Simulation summary

Formula	System	Theory	Remark	In 3d core-level binding energy shift relative to the In average in the defect-free film [eV]
amorphous InGaZnO4	In atom (with a share of the trapped electrons; neighbours O at 2.13, 2.26, 2.32, 2.33 and 2.60 Å; nearest metal In at 2.93 Å; 2.01 Å from the defect) at an O vacancy holding one H (charge -1; as H on metal; the missing O was bonded to 2 In, 1 Ga and 1 Zn; nearest metals In at 1.6 Å, In at 2.0 Å, Zn at 2.2 Å, Ga at 3.3 Å and Ga at 3.4 Å)	r2SCAN ΔSCF	not checked against measurements; a learned potential made the glass; metals trap two of the electrons, and in HSE06 such forms are almost never as stable as charge +1; without the cell's charged background, about 0.2 eV higher per unit of positive charge	-0.58